| formula | symmetry | system | method | average DOS within approximately ±0.4 eV of the Fermi level [states/eV per atom] |
|---|---|---|---|---|
| Hf3TaSe8 | P-3m1, No. 164 | neutral tantalum antisite on the hafnium site (Ta_Hf) (site 1 of 2), 36 atoms per supercell | r2SCAN+rVV10 | 0.314 |